Crystal & Symmetry & Theory & Result \\
\hline
In$_{2}$RhGd & Cmcm, #63 & r2SCAN & plasma energy ħω_p 4.11 eV; root-mean-square Fermi velocity 5.40 ×10⁵ m/s; resistivity–mean free path product (ρλ) 16.5 ×10⁻¹⁶ Ω m²; lowest Drude plasma frequency 4.06 eV; maximum plasma frequency 4.15 eV; figure of merit ρλ along the optimal transport axis 15.5 ×10⁻¹⁶ Ω m² \\
TiHfMg & Cmcm, #63 & r2SCAN & real permittivity ε′ at 633 nm -4.2; absorptive part ε$_{2}$ of the complex permittivity for 633 nm light 31 \\
La2Fe25P12 & Pbam & r2SCAN & average volume of lanthanum atoms by Bader partitioning 19.8 Å^3; average volume of iron atoms by Bader partitioning 10.6 Å^3; average volume of phosphorus atoms by Bader partitioning 15.3 Å^3 \\
C$_{15}$H$_{7}$BBr$_{4}$F$_{2}$N$_{2}$ & C2/c, #15 & r2SCAN+rVV10 & C 2p electron count per atom (filled states) 2.7; normalized first moment of the occupied C 2p projected density of states about the VBM -5.01 eV; H 1s electron count per atom (filled states) 0.7; normalized first moment of the occupied H 1s projected density of states about the VBM -6.11 eV; B 2p electron count per atom (filled states) 1.1; normalized first moment of the occupied B 2p projected density of states about the VBM -7.13 eV \\
Al$_{8}$Ca$_{3}$ & Immm, #71 & r2SCAN & bulk resistivity times mean free path along the axis where the product is largest 50.4 ×10⁻¹⁶ Ω m² \\
AuRhY$_{2}$ & P4/mmm, #123 & r2SCAN & width of the hyperbolic frequency range 0.00 eV; interband ε$_{2}$ averaged over 800–2500 nm 14 \\
Ga$_{4}$Zn$_{3}$Ag & C2/m, #12 & r2SCAN & width of the hyperbolic frequency range 0.00 eV; interband ε$_{2}$ averaged over 800–2500 nm 79 \\
Hf4NbRh3 & Pmmm & r2SCAN & average Hf Bader charge 1.34 e; average Nb Bader charge -0.45 e; average Rh Bader charge -1.64 e \\